Computed values

sphalerite-type AlN with Sc occupying 66.7% of the cation sublattice, stress-free, Sc$_{32}$Al$_{16}$N$_{48}$ SQS supercell, one configuration / DFT (LDA) / a-axis length: 4.649 angstrom
Lu-substituted Ga$_{0.75}$Sc$_{0.25}$N in the rocksalt structure (Lu cation-site fraction 8.33%), stress-free, Ga$_{32}$Sc$_{12}$Lu$_{4}$N$_{48}$ SQS supercell, one configuration / DFT (LDA) (remark: the same calculation in HSE06 missed its lab check) / computed VBM–CBM gap (counting any defect levels): 1.21 eV
the reaction Si3H8* → SiH3SiHSiH3* + H* on Si-terminated C49-TiSi2(021) (axes a < c < b) / RPBE//rev-vdW-DF2 (remark: not checked against measurements; an adsorbate has partly split) / ΔE$_{rxn}$ (species adsorbed separately): -0.89 eV
monoclinic ZrO$_{2}$ in #14, $\mathrm{Rh_{Zr}}$, total spin moment of 1 μB in the -4 charge state and 0 μB in the -5 charge state, with a metastable structure in the -4 charge state / hybrid DFT (HSE06) (remark: one charge is never the lowest (negative U); it has rearranged away from the named sites) / offset ΔQ of the potential energy curve minima for charge states -4 and -5: 7.23 amu^½ Å / maximum atomic displacement between charge states -4 and -5: 0.69 angstrom
reaction Rh(CO)$_{4}$⁺(g) → Rh(CO)$_{3}$(g) + CO⁺(g) / ωB97M-V//ωB97X-D3(BJ) (remark: not checked against measurements) / dissociation energy at 0 K: 8.63 eV
α-cristobalite SiO2(101) with 4.9 single silanols per nm², adsorbed product of the step O-Hf(C5H5)(NMe2)2* + H2S → O-Hf(C5H5)(NMe2)(SH)* + HNMe2 (earlier: HfCp(NMe2)3 binds at O-H and loses NMe2 as HNMe2), coverage 0.61 per nm² / r2SCAN on r2SCAN+rVV10 geometries (remark: the product may have lower forms) / ΔE$_{vac}$ relative to the adsorbate-free surface: -0.43 eV
InGaZnO$_{4}$ in a low-density amorphous state at 5.53 g/cm³, O atom (bonded to 1 In, 1 Ga and 2 Zn; 2.68 Å from the defect) at interstitial H (charge -1; as H on metal; nearest metals Zn at 1.6 Å, In at 2.0 Å, Zn at 3.2 Å, Zn at 3.3 Å and In at 3.7 Å) / HSE06 on r2SCAN geometries (remark: such values missed their lab check; a learned potential made the glass; usually not the lowest form at this charge; the sign means little, as η is near 1) / C_Q(¹⁷O): -2.85 MHz
the aqueous cleavage of the Si-O bond of Si(OH)F2-OSiH3 (a cluster model of SiO2) by water (helped by NH3), 3 further explicit waters, etchant at 1 mol/L, associative path / PBE0-D3(BJ)/SMD//B3LYP-D4 (remark: this method missed its lab check; the change with temperature is unreliable) / log₁₀(k$_{TST}$/s⁻¹) per bond (80 °C, [etchant] = 1 M): 4.5
free-standing wurtzite (P6_3mc) AlN(10-10) slab with 6 cation layers, 2×1 in-plane cell, uptake of 4 H$_{2}$O per face per 31 Å² / r2SCAN+rVV10 (remark: not checked against measurements) / average bond distance in metal layer 1 counting inward from the surface (mean of top and bottom): 1.817 angstrom / average bond distance in metal layer 2 counting inward from the surface (mean of top and bottom): 1.880 angstrom / average bond distance in metal layer 3 counting inward from the surface (mean of top and bottom): 1.888 angstrom
gas-phase reaction Ru(cyclo[CHCHCHCHN])(EtCp) + Si(OH)(OSiH3)3 → Ru(EtCp)(OH) + Si(OSiH3)3(cyclo[NCHCHCHCH]), second reactant: a molecular model of a lone silanol; surface modeled: silica / ωB97M-V//ωB97X-D3(BJ) (remark: not checked against measurements) / enthalpy of reaction at 298 K: 220.4 kJ mol⁻¹ / ΔG$_{r}$ at 1 bar and 100 °C: 214.3 kJ mol⁻¹ / ΔG$_{r}$ at 1 bar and 200 °C: 213.3 kJ mol⁻¹ / ΔG$_{r}$ at 1 bar and 300 °C: 212.4 kJ mol⁻¹ / ΔG$_{r}$ at 1 bar and 400 °C: 211.6 kJ mol⁻¹
Mo(110), with half a layer of O in threefold hollows (2×1), C atom (in C6H18N3Ti; bonded to 3 H and N; one of 6 alike) of the adsorbed product of the step Ti(NMe2)4 → Ti(NMe2)3* + NMe2*, coverage 0.89 per nm² / r2SCAN on r2SCAN+rVV10 geometries (remark: the product may have lower forms) / ground-state q$_{Bader}$(C): 0.36 e / Bader charge of C with the core hole (hole charge included): -0.75 e / core-hole-induced increase in the adsorbate's Bader electron count (overestimates CT): 0.51 / spread of the C 1s initial-state shifts across like atoms (highest minus lowest): 0.37 eV
dipolar dissociation (DD) channel e⁻ + CF$_{3}$CF$_{2}$CHF$_{2}$ → F⁻ + [CF$_{3}$CF$_{2}$CHF]⁺ + e⁻ (gas phase), parent molecule: 1,1,1,2,2,3,3-heptafluoropropane / r2SCAN-D4//ωB97X-D3(BJ) (remark: not checked against measurements) / thermodynamic threshold (T = 0 K): 11.17 eV
CuAl in #12, Cl substituting for Cu in an off-center position, Cu(4i) site with d$_{NN}$ = 2.49 Å (to Al), cell angle β = 125° / r2SCAN + defect scattering theory (remark: not checked against measurements; a host atom left its site as it relaxed) / orientationally averaged specific residual resistivity (dilute limit): 21.4 μΩ cm per at.% / residual resistivity increase per at.% of defects along [100], dilute limit: 24.4 μΩ cm per at.% / Δρ$_{0}$,b/c in the dilute limit: 17.9 μΩ cm per at.% / specific residual resistivity along the c axis (dilute limit): 19.7 μΩ cm per at.%
amorphous phase of HfAl, liquid-quenched / DFT-PBEsol (remark: a learned potential made the glass) / min. Al–Al NN distance: 2.46 angstrom / minimum Al–Hf pair distance r$_{min}$: 2.62 angstrom / min. Hf–Hf NN distance: 2.66 angstrom
(Mg, Sn)-codoped w-AlN with Mg on 4.17% and Sn on 4.17% of cation sites, unstressed, one Al$_{44}$Mg$_{2}$Sn$_{2}$N$_{48}$ SQS, +P to −P along the lowest unconstrained path located, 48 f.u. switched / DFT (r2SCAN) (remark: not checked against measurements) / ΔE$_{sw}$ (switching barrier): 83.1 meV per formula unit
OH-terminated m-HfO$_{2}$(-111) (terminal OH: 2.3 nm⁻², bridging OH: 2.3 nm⁻²), surface Hf atom (bonded to 6 O, and to N of the adsorbate; 1.6 Å below the adsorbate-free surface's top heavy atom) beside the adsorbed product of the step O-H* + SiMe2(NMe2)2 → O-SiMe2(NMe2)* + HNMe2, at a coverage of 0.76/nm² / r2SCAN ΔSCF on r2SCAN+rVV10 geometries (remark: its lab check passed, but had no case like this; its calibration, in a metal, may not carry over; the product may have lower forms; less sure for a transition metal in a compound) / E$_{B}$(Hf 4f7/2) (adsorbate-free surface E$_{vac}$ = 0, calibrated to one experimental line): 21.52 eV